compound & space group & case & method & result \\
\hline
Si$_{2}$BGe & C2/m, #12 & at the lattice parameters of Si$_{2}$CGe & PBEsol & mean Fermi velocity 8.133 10⁵ m/s \\
FeZn2Al6 & P-62m & +1% biaxial strain in the (0001) plane & SCAN & density of states within about 0.2 eV of the Fermi level 0.413 states/eV per atom \\